DFT results

* beta-Si₃N₄ (space group No. 176), complex formed by P replacing Si and Ge replacing Si (P_{Si}–Ge_{Si}), 0 charge state, S = 1/2, symmetry close to C1: PBEsol on HSE06 geometries (remark: this charge is never the stable one) spin population summed over all Ge atoms 0.33 electrons, spin population summed over all N atoms 0.47 electrons, spin population summed over all P atoms 0.05 electrons, spin population summed over all Si atoms 0.15 electrons
* cubic Y₂O₃, complex formed by Ge replacing Y and Ge replacing Y (Ge_{Y}–Ge_{Y}), net charge +1, electron spin 1/2, host Y sites with 6 bonds to O averaging 2.28 Å and 6 averaging 2.28 Å, symmetry close to C1: r2SCAN on HSE06 geometries (remark: this charge is never the stable one) spin population summed over all Ge atoms 0.48 electrons, spin population summed over all O atoms 0.48 electrons, spin population summed over all Y atoms 0.04 electrons
* α-quartz GeO₂, complex formed by N replacing O and N replacing O (N_{O}–N_{O}), +1 charge state, S = 1/2, symmetry close to C1: PBEsol on HSE06 geometries spin population summed over all Ge atoms 0.03 electrons, spin population summed over all N atoms 0.89 electrons, spin population summed over all O atoms 0.08 electrons
* diamond-cubic Ge (space group Fd-3m), interstitial Zn, at the measured lattice, charge +1, spin 1/2, about Td symmetry: PBEsol on HSE06 geometries (remark: probably depends on the cell's size) spin population summed over all Ge atoms 0.81 electrons, spin population summed over all Zn atoms 0.19 electrons
* monoclinic ZrO₂, complex formed by Si replacing Zr and Ge replacing Zr (Si_{Zr}–Ge_{Zr}), -1 charge state, S = 1/2, symmetry close to C1: DD-PBE0 on HSE06 geometries (remark: this charge is never the stable one) spin population summed over all Ge atoms 0.47 electrons, spin population summed over all O atoms 0.49 electrons, spin population summed over all Si atoms 0.00 electrons, spin population summed over all Zr atoms 0.04 electrons
* zinc blende SiGe, Mn replacing Si (Mn_{Si}), ordered alloy, q = -1, S = 2, approximately Cs symmetry: r2SCAN on HSE06 geometries (remark: may be spin-contaminated) spin population summed over all Ge atoms -0.27 electrons, spin population summed over all Mn atoms 4.24 electrons, spin population summed over all Si atoms 0.02 electrons